Q: What does DFT (PBEsol) give for BaRh3Sn2 [P6/mmm] (-3% biaxial strain in the (11-20) plane) (remark: doubtful)?
A: The density of states within about 0.2 eV of the Fermi level is 0.312 states/eV per atom and the energy relative to the unstrained cell is 30.38 meV/atom.

Task: estimate the PET-OMat-S (machine-learned potential) result for NiMnSrSi2 [C2].
Answer: volume 17.0 Å³ per atom

Q: What does HSE06 hybrid DFT give for IrMnLaP2 [F222]?
A: The density of states within about 0.4 eV of the Fermi level is 0.394 states/eV per atom.

Q: What does r²SCAN-L give for epsilon-Ag3Sn [Pmmn]?
A: The density of states within about 0.2 eV of the Fermi level is 0.276 states/eV per atom.